Relaxed structures from a DFT study of As on Si's site at the Si core of the Frank partial of vacancy type in SiC (P63mc)

They can include metastable forms and reference structures, such as a clean host or a free molecule. Learned potentials proposed many of the starting structures, and made any amorphous part.

The defect in the dipole's cell (AsC360Si359, charge +1), relaxed in r2SCAN:
720
Lattice="15.9459 -19.0004 0.0069 16.0182 19.0004 0.1043 0 0 12.3107" pbc="T T T"
Si 15.968 -5.911 0.045
C 21.257 -9 0.052
C 14.194 -6.486 0.05
C 19.482 -6.547 0.071
Si 21.245 -5.863 0.074
C 16.032 -4.055 0.106
C 21.253 -4 0.095
C 10.709 -3.706 0.067
Si 17.797 -3.431 0.108
Si 12.546 -3.332 0.104
C 8.989 2.863 0.12
Si 21.249 3.992 0.148
C 10.69 5.603 0.117
Si 7.12 5.742 0.066
C 16.011 5.93 0.124
C 21.276 5.853 0.107
Si 12.459 6.374 0.12
Si 17.771 6.572 0.116
C 7.127 7.652 0.065
C 12.469 8.252 0.097
C 17.768 8.464 0.091
Si 10.662 8.679 0.087
Si 15.992 9.079 0.091
C 10.664 10.561 0.065
C 17.875 -1.563 0.152
C 12.693 -1.51 0.188
Si 10.981 -0.869 0.237
Si 16.134 -0.931 0.162
Si 21.361 -0.912 0.151
C 16.128 0.931 0.195
Si 14.391 1.552 0.209
Si 19.541 1.553 0.224
C 14.295 3.41 0.164
C 19.494 3.423 0.157
Si 10.735 3.745 0.155
Si 16.034 4.058 0.154
C 11.044 0.919 0.296
C 21.278 0.917 0.306
Si 9.224 1.024 0.399
Si 6.354 0.229 1.222
C 4.491 -0.357 1.343
C 25.257 0.461 1.344
C 7.998 -3.315 1.405
C 2.626 -2.901 1.442
Si 4.455 -2.306 1.416
Si 0.787 0.32 1.423
C 16.781 -16.754 1.467
C 18.617 -14.202 1.519
C 13.231 -14.038 1.499
Si 15.028 -13.499 1.512
Si 20.41 -13.528 1.547
C 15.04 -11.572 1.542
C 9.73 -11.097 1.517
Si 13.279 -10.826 1.535
C 7.944 -8.384 1.501
Si 11.503 -8.143 1.538
C 6.164 -5.672 1.475
Si 7.967 -5.221 1.461
Si 24.229 -1.103 1.539
C 30.89 -0.307 1.535
Si 27.184 0.53 1.477
C 6.348 2.284 1.479
Si 2.663 2.871 1.468
C 20.404 -11.591 1.574
Si 18.615 -11.033 1.561
C 18.637 -9.112 1.581
C 13.264 -8.93 1.554
C 23.926 -8.75 1.601
As 16.83 -8.459 1.575
Si 22.125 -8.305 1.596
C 16.844 -6.528 1.603
C 22.118 -6.439 1.611
C 11.518 -6.263 1.556
Si 18.638 -5.92 1.614
Si 13.332 -5.824 1.592
Si 23.87 -5.711 1.601
C 18.647 -4.06 1.643
C 13.398 -3.98 1.639
C 23.844 -3.892 1.598
Si 20.403 -3.4 1.643
Si 9.815 -3.008 1.61
Si 25.499 -2.977 1.592
C 29.109 -2.934 1.565
C 27.364 2.521 1.561
Si 29.185 3.022 1.574
Si 8.039 3.305 1.633
Si 23.877 3.802 1.577
C 8.029 5.216 1.619
C 23.932 5.649 1.588
Si 25.752 6.004 1.6
Si 9.779 6.095 1.647
Si 20.415 6.51 1.643
C 9.797 7.979 1.629
Si 7.985 8.371 1.606
C 15.124 8.423 1.635
C 20.417 8.393 1.621
Si 23.991 8.726 1.608
Si 13.33 8.94 1.631
Si 18.654 9.079 1.625
C 13.319 10.84 1.608
C 18.641 10.977 1.606
Si 11.512 11.297 1.602
Si 22.199 11.418 1.602
Si 16.857 11.633 1.604
C 11.496 13.213 1.589
C 16.84 13.556 1.582
Si 13.218 14.087 1.58
Si 18.637 14.174 1.575
Si 14.97 16.753 1.553
Si 15.179 -3.411 1.651
C 15.279 -1.552 1.699
C 20.492 -1.543 1.685
Si 13.55 -0.912 1.725
Si 18.734 -0.933 1.695
Si 16.961 1.564 1.733
C 11.681 3.321 1.706
C 16.897 3.439 1.697
C 22.093 3.361 1.691
Si 13.412 3.99 1.698
Si 18.642 4.057 1.692
C 13.373 5.841 1.664
C 18.641 5.933 1.659
Si 15.127 6.537 1.659
C 9.951 -1.179 1.805
C 13.57 0.927 1.758
C 18.698 0.929 1.753
Si 11.83 1.507 1.809
Si 22.168 1.516 1.884
C 8.765 -0.068 2.047
C 7.282 -0.558 2.61
Si 24.477 1.276 2.83
Si 7.178 -2.508 2.899
Si 3.564 0.302 2.916
C 14.039 -16.692 3.003
Si 15.871 -16.104 3.013
C 15.912 -14.174 3.047
Si 12.379 -13.3 3.044
Si 8.842 -7.846 3.04
C 8.831 -5.947 3.018
Si 5.311 -4.946 3.006
C 5.344 -3.002 2.966
C 1.716 -0.325 2.952
C 28.058 -0.27 3.039
C 3.585 2.236 2.998
Si 5.404 2.904 3.026
Si 17.713 -13.568 3.063
C 17.717 -11.64 3.094
C 12.383 -11.383 3.07
Si 15.939 -11.005 3.092
Si 21.269 -10.891 3.124
Si 10.633 -10.568 3.06
C 15.916 -9.09 3.14
C 21.257 -9 3.129
C 10.599 -8.676 3.071
Si 14.147 -8.357 3.106
Si 19.495 -8.427 3.15
Si 24.802 -8.042 3.141
C 14.194 -6.487 3.128
C 24.8 -6.172 3.139
Si 10.657 -5.568 3.095
Si 26.523 -5.269 3.134
C 10.709 -3.706 3.145
Si 22.994 -3.316 3.137
C 26.493 -3.339 3.128
Si 28.158 -2.335 3.099
C 23.156 -1.421 3.111
Si 29.958 0.353 3.071
C 24.698 3.094 3.094
Si 26.542 3.325 3.111
C 5.383 4.87 3.08
C 26.601 5.249 3.135
Si 7.12 5.742 3.145
Si 23.073 6.332 3.139
C 7.127 7.652 3.143
C 23.076 8.206 3.145
C 10.664 10.561 3.143
C 21.303 10.849 3.143
C 15.974 10.982 3.147
Si 14.175 11.552 3.142
Si 19.536 11.588 3.141
C 14.147 13.493 3.122
C 19.527 13.508 3.119
Si 15.928 14.187 3.117
C 15.901 16.117 3.095
Si 17.726 16.749 3.083
C 19.482 -6.546 3.152
Si 15.968 -5.912 3.17
Si 21.245 -5.863 3.154
C 16.032 -4.055 3.183
C 21.254 -4 3.173
Si 17.797 -3.431 3.192
Si 12.546 -3.332 3.183
C 17.875 -1.563 3.229
Si 16.134 -0.931 3.24
Si 21.361 -0.912 3.23
C 8.989 2.863 3.198
C 14.295 3.41 3.242
C 19.494 3.423 3.235
Si 10.735 3.745 3.233
Si 21.249 3.992 3.225
Si 16.034 4.058 3.232
C 10.69 5.603 3.195
C 16.011 5.93 3.202
C 21.276 5.853 3.184
Si 12.459 6.374 3.198
Si 17.771 6.572 3.194
C 12.469 8.252 3.175
C 17.768 8.464 3.169
Si 10.662 8.679 3.165
Si 21.32 8.958 3.156
Si 15.992 9.079 3.169
C 12.693 -1.51 3.266
Si 10.981 -0.869 3.315
C 16.128 0.931 3.273
Si 14.391 1.552 3.287
Si 19.541 1.553 3.302
C 11.044 0.919 3.374
C 21.277 0.917 3.383
Si 9.224 1.024 3.477
Si 6.354 0.23 4.3
C 4.491 -0.357 4.421
C 25.257 0.461 4.422
C 16.781 -16.754 4.545
Si 7.967 -5.221 4.539
C 7.998 -3.315 4.483
C 2.626 -2.901 4.52
Si 4.455 -2.306 4.494
Si 0.787 0.321 4.501
Si 2.663 2.873 4.546
C 18.617 -14.202 4.597
C 13.231 -14.038 4.577
Si 15.028 -13.497 4.592
Si 20.407 -13.523 4.626
C 15.039 -11.571 4.623
C 9.73 -11.097 4.595
Si 18.611 -11.003 4.643
Si 13.28 -10.826 4.615
C 13.263 -8.932 4.636
C 7.944 -8.384 4.578
Si 11.505 -8.144 4.618
C 11.518 -6.263 4.634
C 6.164 -5.672 4.553
C 29.109 -2.934 4.643
Si 24.229 -1.103 4.617
C 30.89 -0.307 4.613
Si 27.184 0.53 4.555
C 6.348 2.284 4.557
C 27.364 2.521 4.639
Si 14.97 16.753 4.631
C 20.401 -11.59 4.652
C 18.598 -9.097 4.659
C 23.926 -8.75 4.678
Si 16.84 -8.45 4.682
Si 22.125 -8.306 4.677
C 16.845 -6.567 4.683
C 22.118 -6.439 4.689
Si 18.613 -5.93 4.697
Si 13.332 -5.827 4.675
Si 23.869 -5.711 4.679
C 18.647 -4.062 4.721
C 13.398 -3.981 4.717
C 23.844 -3.892 4.676
Si 15.18 -3.412 4.732
Si 20.4 -3.402 4.721
Si 9.815 -3.008 4.688
Si 25.498 -2.977 4.67
Si 29.185 3.023 4.652
Si 8.039 3.305 4.71
Si 23.877 3.802 4.654
C 8.029 5.216 4.696
C 23.932 5.649 4.665
C 13.373 5.841 4.741
C 18.641 5.933 4.736
Si 25.752 6.004 4.678
Si 9.779 6.095 4.725
Si 15.127 6.537 4.737
Si 20.415 6.51 4.721
C 9.798 7.979 4.706
Si 7.985 8.371 4.684
C 15.124 8.423 4.712
C 20.417 8.393 4.699
Si 23.991 8.726 4.686
Si 13.33 8.94 4.709
Si 18.654 9.079 4.703
C 13.319 10.84 4.685
C 18.641 10.977 4.684
Si 11.512 11.297 4.68
Si 22.199 11.418 4.679
Si 16.857 11.633 4.681
C 11.496 13.213 4.667
C 16.84 13.556 4.66
Si 13.217 14.087 4.658
Si 18.637 14.174 4.653
C 15.279 -1.552 4.777
C 20.492 -1.543 4.762
Si 13.551 -0.912 4.803
Si 18.734 -0.934 4.773
C 13.57 0.927 4.836
C 18.698 0.929 4.83
Si 16.961 1.564 4.811
C 11.681 3.321 4.784
C 16.897 3.439 4.775
C 22.093 3.361 4.768
Si 13.412 3.99 4.775
Si 18.642 4.057 4.77
C 9.951 -1.179 4.883
Si 11.83 1.507 4.887
Si 22.168 1.516 4.961
C 8.765 -0.068 5.125
C 7.282 -0.558 5.688
Si 24.477 1.276 5.908
C 5.344 -3.002 6.044
Si 7.178 -2.508 5.977
C 1.716 -0.325 6.03
Si 3.564 0.303 5.993
C 14.039 -16.692 6.081
Si 15.871 -16.102 6.09
C 15.913 -14.174 6.124
Si 17.712 -13.561 6.14
Si 12.379 -13.299 6.122
C 12.382 -11.383 6.148
Si 10.633 -10.568 6.138
C 10.599 -8.676 6.149
Si 8.842 -7.846 6.118
C 8.831 -5.947 6.096
Si 5.311 -4.946 6.084
C 28.058 -0.27 6.116
Si 29.958 0.353 6.149
C 3.585 2.236 6.076
Si 5.404 2.905 6.104
C 17.716 -11.638 6.171
Si 15.943 -10.975 6.167
Si 21.267 -10.888 6.2
C 15.932 -9.076 6.188
C 21.253 -8.998 6.207
Si 14.174 -8.363 6.182
Si 19.479 -8.433 6.209
Si 24.801 -8.043 6.219
C 14.195 -6.487 6.206
C 19.481 -6.547 6.228
C 24.8 -6.172 6.216
Si 15.978 -5.925 6.229
Si 21.239 -5.864 6.231
Si 10.657 -5.568 6.173
Si 26.523 -5.269 6.212
C 10.709 -3.706 6.223
Si 22.993 -3.316 6.214
C 26.493 -3.339 6.206
Si 28.158 -2.335 6.177
C 23.156 -1.421 6.188
C 24.698 3.094 6.171
Si 26.542 3.325 6.188
C 5.382 4.87 6.157
C 26.6 5.249 6.212
Si 7.119 5.743 6.222
Si 23.073 6.331 6.216
C 7.127 7.652 6.22
C 23.076 8.206 6.223
C 17.768 8.464 6.246
Si 10.661 8.679 6.243
Si 21.32 8.958 6.233
Si 15.992 9.079 6.247
C 10.664 10.561 6.221
C 21.303 10.849 6.221
C 15.974 10.982 6.224
Si 14.175 11.552 6.22
Si 19.537 11.588 6.219
C 14.147 13.493 6.2
C 19.527 13.508 6.196
Si 15.928 14.187 6.195
C 15.901 16.117 6.172
Si 17.726 16.749 6.161
C 16.032 -4.058 6.261
C 21.254 -4 6.251
Si 17.796 -3.433 6.268
Si 12.547 -3.333 6.261
C 17.875 -1.564 6.307
C 12.693 -1.51 6.343
Si 16.135 -0.932 6.318
Si 21.361 -0.912 6.308
C 8.99 2.863 6.276
C 14.295 3.41 6.319
C 19.494 3.423 6.313
Si 10.735 3.745 6.311
Si 21.249 3.992 6.303
Si 16.034 4.058 6.31
C 10.69 5.603 6.272
C 16.011 5.93 6.28
C 21.276 5.853 6.262
Si 12.459 6.374 6.275
Si 17.771 6.572 6.271
C 12.469 8.252 6.253
Si 10.981 -0.869 6.392
C 16.128 0.931 6.35
Si 14.391 1.552 6.365
Si 19.541 1.553 6.379
C 11.044 0.918 6.451
C 21.278 0.916 6.461
Si 9.224 1.024 6.555
Si 6.354 0.23 7.377
C 4.491 -0.357 7.499
C 25.257 0.461 7.5
C 16.781 -16.754 7.623
C 6.164 -5.672 7.631
Si 7.967 -5.221 7.616
C 7.998 -3.315 7.561
C 2.626 -2.901 7.598
Si 4.455 -2.306 7.572
Si 0.787 0.321 7.578
Si 27.184 0.53 7.633
C 6.348 2.285 7.634
Si 2.663 2.874 7.623
C 18.617 -14.201 7.674
C 13.232 -14.037 7.655
Si 15.029 -13.492 7.667
Si 20.407 -13.522 7.703
C 15.041 -11.571 7.697
C 20.401 -11.59 7.729
C 9.73 -11.097 7.673
Si 18.61 -11 7.717
Si 13.283 -10.823 7.691
C 18.597 -9.097 7.736
C 13.264 -8.93 7.71
Si 16.831 -8.456 7.732
C 7.944 -8.384 7.656
Si 11.509 -8.144 7.693
C 11.519 -6.263 7.712
Si 13.335 -5.828 7.747
Si 25.498 -2.977 7.747
C 29.108 -2.934 7.721
Si 24.229 -1.104 7.694
C 30.89 -0.307 7.691
C 27.364 2.521 7.717
Si 29.185 3.024 7.729
Si 23.877 3.802 7.732
C 23.932 5.648 7.743
C 11.496 13.213 7.744
C 16.84 13.556 7.737
Si 13.217 14.087 7.736
Si 18.637 14.174 7.73
Si 14.97 16.753 7.708
C 23.925 -8.75 7.756
Si 22.122 -8.307 7.751
C 16.844 -6.568 7.76
C 22.118 -6.439 7.766
Si 18.611 -5.933 7.77
Si 23.868 -5.712 7.756
C 18.647 -4.063 7.799
C 13.398 -3.982 7.794
C 23.844 -3.892 7.753
Si 15.181 -3.414 7.806
Si 20.399 -3.402 7.798
Si 9.815 -3.008 7.765
C 20.492 -1.544 7.84
Si 8.039 3.305 7.788
C 22.093 3.361 7.846
Si 18.642 4.057 7.847
C 8.029 5.216 7.774
C 13.373 5.841 7.819
C 18.641 5.933 7.814
Si 25.752 6.004 7.756
Si 9.779 6.095 7.803
Si 15.127 6.537 7.814
Si 20.415 6.51 7.799
C 9.797 7.979 7.784
Si 7.984 8.371 7.761
C 15.124 8.423 7.79
C 20.417 8.393 7.777
Si 23.991 8.726 7.763
Si 13.33 8.94 7.787
Si 18.655 9.079 7.781
C 13.319 10.84 7.763
C 18.641 10.977 7.761
Si 11.512 11.297 7.757
Si 22.199 11.418 7.757
Si 16.857 11.633 7.759
C 15.279 -1.553 7.855
Si 13.551 -0.913 7.881
Si 18.734 -0.934 7.85
C 13.57 0.927 7.913
C 18.698 0.928 7.908
Si 16.961 1.564 7.889
C 11.681 3.321 7.862
C 16.897 3.439 7.852
Si 13.412 3.99 7.853
C 9.951 -1.179 7.96
Si 11.83 1.507 7.965
Si 22.168 1.516 8.039
C 8.765 -0.068 8.202
C 7.282 -0.558 8.766
Si 24.477 1.276 8.985
C 5.344 -3.002 9.121
Si 7.178 -2.508 9.054
C 1.716 -0.325 9.107
Si 3.564 0.303 9.071
C 14.039 -16.692 9.158
Si 15.871 -16.102 9.167
C 15.913 -14.174 9.201
Si 17.712 -13.561 9.216
Si 12.379 -13.299 9.198
C 17.716 -11.638 9.248
C 12.382 -11.383 9.225
Si 15.943 -10.975 9.239
Si 10.633 -10.568 9.214
C 10.599 -8.676 9.225
Si 8.842 -7.846 9.195
C 8.831 -5.947 9.173
Si 10.657 -5.568 9.249
Si 5.311 -4.946 9.162
C 28.058 -0.27 9.194
Si 29.958 0.353 9.226
C 3.585 2.236 9.153
Si 5.404 2.905 9.181
C 24.698 3.094 9.249
C 5.382 4.87 9.235
Si 17.726 16.749 9.238
Si 21.267 -10.888 9.276
C 15.932 -9.076 9.262
C 21.253 -8.998 9.285
Si 14.174 -8.363 9.253
Si 19.479 -8.434 9.277
Si 24.801 -8.043 9.296
C 14.195 -6.487 9.283
C 19.481 -6.547 9.305
C 24.8 -6.172 9.294
Si 15.978 -5.924 9.297
Si 21.239 -5.864 9.307
Si 26.523 -5.269 9.29
C 16.032 -4.058 9.339
C 21.254 -4 9.328
C 10.709 -3.706 9.3
Si 17.796 -3.433 9.343
Si 12.547 -3.333 9.336
Si 22.993 -3.316 9.291
C 26.493 -3.339 9.283
Si 28.158 -2.335 9.255
C 23.156 -1.421 9.266
Si 26.542 3.325 9.266
C 26.6 5.249 9.29
C 10.69 5.603 9.35
Si 7.119 5.743 9.299
C 21.276 5.853 9.34
Si 23.073 6.332 9.294
Si 17.771 6.572 9.349
C 7.127 7.652 9.298
C 23.076 8.206 9.301
C 12.469 8.252 9.33
C 17.768 8.464 9.324
Si 10.661 8.679 9.32
Si 21.32 8.958 9.311
Si 15.992 9.079 9.324
C 10.664 10.561 9.298
C 21.303 10.849 9.298
C 15.974 10.982 9.302
Si 14.175 11.552 9.298
Si 19.537 11.588 9.296
C 14.147 13.493 9.278
C 19.527 13.508 9.274
Si 15.928 14.187 9.273
C 15.901 16.117 9.25
C 17.875 -1.564 9.384
C 12.693 -1.51 9.421
Si 16.135 -0.932 9.395
Si 21.361 -0.912 9.385
C 16.128 0.931 9.428
Si 14.391 1.552 9.442
C 8.989 2.863 9.353
C 14.295 3.41 9.397
C 19.494 3.423 9.391
Si 10.735 3.745 9.388
Si 21.249 3.992 9.381
Si 16.034 4.058 9.387
C 16.011 5.93 9.357
Si 12.459 6.374 9.353
Si 10.981 -0.869 9.47
C 11.044 0.918 9.529
C 21.278 0.916 9.539
Si 19.541 1.553 9.457
Si 9.224 1.024 9.632
Si 6.354 0.23 10.455
C 7.998 -3.315 10.638
Si 4.455 -2.306 10.649
C 4.491 -0.357 10.576
C 25.257 0.461 10.577
C 16.781 -16.754 10.7
C 13.231 -14.038 10.732
Si 15.028 -13.496 10.742
C 7.944 -8.384 10.733
C 6.164 -5.672 10.708
Si 7.967 -5.221 10.694
C 2.626 -2.901 10.675
Si 0.787 0.321 10.656
Si 27.184 0.53 10.71
C 6.348 2.284 10.712
Si 2.663 2.873 10.7
C 18.617 -14.202 10.751
Si 20.407 -13.523 10.779
C 15.039 -11.571 10.771
C 20.401 -11.59 10.807
C 9.73 -11.097 10.75
Si 18.611 -11.003 10.79
Si 13.28 -10.826 10.767
C 18.598 -9.097 10.813
C 13.263 -8.931 10.784
C 23.926 -8.75 10.834
Si 16.84 -8.45 10.782
Si 22.125 -8.307 10.825
Si 11.505 -8.144 10.769
C 16.845 -6.567 10.836
C 22.118 -6.439 10.843
C 11.518 -6.263 10.789
Si 18.613 -5.93 10.843
Si 13.332 -5.826 10.819
Si 23.869 -5.711 10.833
C 23.844 -3.892 10.831
Si 9.815 -3.008 10.842
Si 25.498 -2.977 10.825
C 29.109 -2.934 10.798
Si 24.229 -1.103 10.772
C 30.89 -0.307 10.768
C 27.364 2.521 10.794
Si 29.185 3.023 10.806
Si 23.877 3.802 10.81
C 23.932 5.649 10.821
Si 25.752 6.004 10.833
Si 7.985 8.371 10.838
Si 23.991 8.726 10.841
C 13.319 10.84 10.841
C 18.641 10.977 10.839
Si 11.512 11.297 10.835
Si 22.199 11.418 10.834
Si 16.857 11.633 10.837
C 11.496 13.213 10.822
C 16.84 13.556 10.815
Si 13.217 14.087 10.813
Si 18.637 14.174 10.808
Si 14.97 16.753 10.786
C 18.647 -4.062 10.876
C 13.398 -3.981 10.872
Si 15.18 -3.411 10.88
Si 20.4 -3.402 10.875
C 15.279 -1.552 10.932
C 20.492 -1.543 10.918
Si 18.734 -0.934 10.927
Si 8.039 3.305 10.865
C 11.681 3.321 10.939
C 16.897 3.439 10.93
C 22.093 3.361 10.924
Si 13.412 3.99 10.931
Si 18.642 4.057 10.925
C 8.029 5.216 10.851
C 13.373 5.841 10.897
C 18.641 5.933 10.892
Si 9.779 6.095 10.88
Si 15.127 6.537 10.892
Si 20.415 6.51 10.876
C 9.798 7.979 10.862
C 15.124 8.423 10.868
C 20.417 8.393 10.854
Si 13.33 8.94 10.864
Si 18.654 9.079 10.858
C 9.951 -1.179 11.038
Si 13.551 -0.912 10.958
C 13.57 0.927 10.991
C 18.698 0.929 10.986
Si 11.83 1.507 11.042
Si 16.961 1.564 10.966
Si 22.168 1.516 11.117
C 8.764 -0.068 11.28
C 7.282 -0.558 11.843
Si 7.178 -2.508 12.132
Si 3.564 0.303 12.148
Si 24.477 1.277 12.063
C 14.039 -16.692 12.236
Si 15.871 -16.104 12.244
Si 5.311 -4.946 12.239
C 5.344 -3.002 12.199
C 1.716 -0.325 12.185
C 3.585 2.236 12.231
C 15.912 -14.174 12.278
Si 17.713 -13.568 12.293
Si 12.379 -13.3 12.276
C 17.717 -11.64 12.324
C 12.383 -11.383 12.303
Si 15.939 -11.005 12.313
Si 10.633 -10.568 12.292
C 15.915 -9.09 12.307
C 10.599 -8.676 12.303
Si 14.147 -8.357 12.327
Si 19.495 -8.428 12.336
Si 8.842 -7.846 12.272
C 8.831 -5.947 12.251
Si 10.657 -5.567 12.327
Si 28.158 -2.335 12.332
C 23.156 -1.421 12.344
C 28.058 -0.27 12.272
Si 29.958 0.353 12.304
Si 5.404 2.904 12.259
C 24.698 3.095 12.327
Si 26.542 3.325 12.343
C 5.383 4.87 12.312
C 15.901 16.117 12.328
Si 17.726 16.749 12.316
Si 21.269 -10.891 12.352
Si 24.802 -8.042 12.374
C 24.8 -6.172 12.372
Si 26.523 -5.269 12.367
Si 22.994 -3.316 12.369
C 26.493 -3.339 12.361
C 26.601 5.249 12.368
Si 23.073 6.332 12.372
C 23.076 8.206 12.378
Si 21.32 8.958 12.389
C 21.303 10.849 12.376
C 15.974 10.982 12.38
Si 14.175 11.552 12.375
Si 19.537 11.588 12.374
C 14.147 13.493 12.355
C 19.527 13.508 12.352
Si 15.928 14.187 12.35
